DFT results

We ran DFT-PBEsol on intermetallic CoMo3 (Immm, no. 71) (+0.5% axial strain in the [001] direction) and found that its atomic volume is 14.2 Å3/atom.

When In3N2As (P63mc, no. 186) is calculated with DFT-r2SCAN (remark: without LO-TO splitting), the highest phonon wavenumber at q = 0 (without LO–TO splitting) is 531 cm-1.

When K3MgCuBiO6 (C2, no. 5) is calculated with DFT-HSE06, the net magnetization is 0.08 μB per atom.

When ordered Mg0.5Cd0.5Te (Pmc21, no. 26) is calculated with DFT-r2SCAN, the static relative permittivity is 8.7.

When ZrTiZn4 (F-43m) is calculated with rVV10, the net magnetization is 0.33 μB per atom.

We ran DFT-r2SCAN on TiTaPtAl5 (Pmm2) and found that its theoretical density is 7.451 g/cm3, its average nearest-neighbor distance is 2.699 Å, its lattice parameter a is 3.785 Å, its b-axis lattice constant is 3.840 Å, its length of lattice vector c is 8.569 Å and its average nearest-neighbor distance at the 12-coordinate Ta site is 2.828 Å.

When SnBr3 (C2/m) is calculated with DFT (LDA) (remark: without LO-TO splitting), the highest phonon wavenumber at q = 0 (without LO–TO splitting) is 254 cm-1.

We ran DFT-HSE06 on K2AgIrCl6 (P-3m1) and found that its theoretical density is 3.384 g/cm3, its average nearest-neighbor distance is 2.577 Å, its lattice parameter a is 6.978 Å, its length of lattice vector c is 6.878 Å and its average nearest-neighbor distance at the 9-coordinate K site is 3.422 Å.